Calculated properties

With hybrid DFT (HSE06), we obtain for LuO₇ScSi₂ (space group C2) a computed E_gap of 6.72 eV.

With TPSS, we obtain for Li₂NbO₆Ta (space group R3) a computed E_gap of 3.63 eV.

With rev-vdW-DF2, we obtain for B₂CoV (space group I4̄m2) (at 2.5 GPa) a computed E_gap of 0.00 eV.

Calculations on O₆SeW (space group Pmma) with DFT (PBE) yield a computed E_gap of 0.00 eV.

With HSE03, we obtain for Pb5S2Se2Te (space group I-4m2) a computed E_gap of 0.55 eV.

With DFT (PBEsol), we obtain for a two-dimensional crystal of GaS a computed E_gap of 2.54 eV.

With DFT (LDA), we obtain for ordered Ga₀.₅Sc₀.₅N (space group P3m1) a computed E_gap of 2.28 eV.

With BLYP, we obtain for Sr2Ti2As2OF2 (space group I4/mmm) a computed E_gap of 0.00 eV.